First-principles data

crystal; space group; system; method; remark; result
Hf₃Zn₂In; -; (101) thin film, t_film ≈ 12 Å, surface ∥ parent {301}_tet, Al replacing the outermost Zn; HSEsol; -; electron work function 4.05 eV
V2MoAu; P4/mmm; -; vdW-DF3-opt1; -; calculated band-gap energy 0.00 eV
KN3; R-3m; (11-20) surface, 8.3 Å film; SCAN+rVV10; -; ionization energy 5.08 eV
Mg₂Cd₄SeTe₅; Pmm2; neutral Mg vacancy (site 1 of 2), periodic cell with 24 atoms; GGA-PBEsol; doubtful; "net spin magnetisation per cell 0.416 μB; largest on-site spin moment 0.056 μB"
barium antimonate; P3̄1m; -; TM; -; calculated band-gap energy 3.23 eV
Rb2TaF2Br4; C2/m; (110) surface, 5.9 Å film; r2SCAN meta-GGA; -; electron work function 3.63 eV
FeAl₃Si₂; I4cm; Mn incorporated on the Fe sublattice, on 1 of 4 sublattice sites; DFT-LDA; -; density of electronic states g(E) within roughly 0.4 eV on either side of the Fermi level 0.262 states/eV per atom
CoAg₃Al₃; R3m; neutral Ag vacancy (site 1 of 3), periodic cell with 28 atoms; GGA-PBEsol; doubtful: the cells may differ in a second way, such as a distortion that only some of them made, so their differences needn't come from the stated change; largest atomic shift in the host crystal 0.209 angstrom
TiNi5Si; P4/mmm; Co substituting for Ni (12-fold site), 1 in 20; MS-B86bl; -; density of electronic states g(E) within roughly 0.4 eV on either side of the Fermi level 0.229 states/eV per atom
SnAl2O4; Ama2; neutral Sn-on-Al antisite, 42-atom cell; rMS-RPBEl; -; "net spin magnetisation per cell 1 μB; largest on-site spin moment 0.286 μB"
Cs₂InCrI₆; Fm3̄m; (110) surface plane, slab thickness = 12.5 Å; r2SCAN meta-GGA; not the ground state; surface energy per unit area 0.15 J/m^2
MnS₅F; P1; isolated sheet, 1 ML; DFT-LDA; doubtful; electron work function 5.49 eV